| Formula | System | Method | Remark | Result |
|---|---|---|---|---|
| gaseous La(SH)3⁺ | doublet, cation of: tris(sulfanyl)lanthanum | ωB97X-D3(BJ) | - | Hirshfeld charge on La 1.08 e; least positive Hirshfeld charge on one sulfanyl ligand -0.14 e; most positive Hirshfeld charge on one sulfanyl ligand 0.03 e; integrated spin density on the La atom (Hirshfeld partitioning) 0.01; lowest Hirshfeld spin population on one sulfanyl ligand 0.00; highest Hirshfeld spin population on one sulfanyl ligand 0.48 |
| gaseous La(iPrCp)2⁻ | singlet, anion of: bis(isopropylcyclopentadienyl)lanthanum | ωB97X-D3(BJ) | a ground state's spin is unsure | Hirshfeld charge on La -0.06 e; Hirshfeld charge on each isopropylcyclopentadienyl ligand -0.47 e |
| gaseous LaCl2⁻ | singlet, anion of: lanthanum dichloride | ωB97X-D3(BJ) | - | Hirshfeld charge on La -0.16 e; Hirshfeld partial charge on each chlorine atom -0.42 e |
| gaseous La(OH)⁺ | doublet, cation of: hydroxolanthanum | ωB97X-D3(BJ) | - | Hirshfeld charge on La 1.23 e; OH group charge (Hirshfeld) -0.23 e; integrated spin density on the La atom (Hirshfeld partitioning) 1.00; Hirshfeld ρs(OH ligand) 0.00 |
| gaseous LaOF⁻ | doublet, anion of: fluorooxolanthanum | ωB97X-D3(BJ) | the ion may have a lower form | Hirshfeld charge on La 0.15 e; Hirshfeld charge on O -0.69 e; Hirshfeld charge on F -0.46 e; integrated spin density on the La atom (Hirshfeld partitioning) 1.00; integrated spin density on the O atom (Hirshfeld partitioning) 0.00; integrated spin density on the F atom (Hirshfeld partitioning) 0.00 |
| gaseous LaCl2(NHMe)⁺ | doublet, cation of: dichloro(methylamido)lanthanum | ωB97X-D3(BJ) | - | Hirshfeld charge on La 1.15 e; Hirshfeld partial charge on each chlorine atom -0.24 e; Hirshfeld charge on the methylamido ligand 0.32 e; integrated spin density on the La atom (Hirshfeld partitioning) 0.03; Hirshfeld spin population ρ_spin of each Cl 0.00; Hirshfeld spin population on the methylamido ligand 0.96 |
| gaseous La(SiH3)3⁺ | doublet, rearranged, cation of: tris(silyl)lanthanum | ωB97X-D3(BJ) | - | Hirshfeld charge on La 0.89 e; integrated spin density on the La atom (Hirshfeld partitioning) 0.63 |
| gaseous La(NH2) | name: amidolanthanum | ωB97X-D3(BJ) | - | Hirshfeld charge on La 0.26 e; Hirshfeld charge on the NH2 ligand -0.26 e |